When an individual Ir atom on the (10-10) surface of Co is calculated with r²SCAN+rVV10 (remark: this method missed its lab check on metal adatoms), the adsorption energy from the free atom (negative if bound) is -6.440 eV.

We ran rev-vdW-DF2 on a single Sb atom adsorbed on monolayer MoS2 (remark: not checked against measurements) and found that its adsorption energy from the free atom (negative if bound) is -0.496 eV.

When a single Mo adatom on Cu(110) under 3% of biaxial compression is calculated with RPBE (remark: the same calculation in r2SCAN+rVV10 missed its lab check on metal adatoms; the adatom is metastable, as it's lower once it enters or rearranges the surface; the adatom is partly embedded, or the surface buckles under it), the adsorption energy from the free atom (negative if bound) is -2.739 eV.

When a single Ti adatom on W(110) is calculated with RPBE (remark: the same calculation in r2SCAN+rVV10 missed its lab check on metal adatoms), the adsorption energy from the free atom (negative if bound) is -5.001 eV.

We ran r²SCAN+rVV10 on an individual Fe atom on the (111) surface of Ag (remark: this method missed its lab check on metal adatoms) and found that its adsorption energy from the free atom (negative if bound) is -2.423 eV.

When a single Ni adatom on clean NiAl(110) is calculated with RPBE (remark: the same calculation in r2SCAN+rVV10 missed its lab check on metal adatoms), the adsorption energy from the free atom (negative if bound) is -3.236 eV.

We ran RPBE on a single Co adatom on Mo(110) covered by one pseudomorphic W layer (remark: the same calculation in r2SCAN+rVV10 missed its lab check on metal adatoms; functionals disagree on its spin; the added element's arrangement is assumed) and found that its adsorption energy from the free atom (negative if bound) is -4.272 eV.

We ran r²SCAN+rVV10 on a single Ru adatom on Ru(0001) with Sb in a quarter of its top layer (remark: this method missed its lab check on metal adatoms; functionals disagree on its spin; the slab's magnetism may be an artefact; the added element's arrangement is assumed) and found that its adsorption energy from the free atom (negative if bound) is -4.408 eV.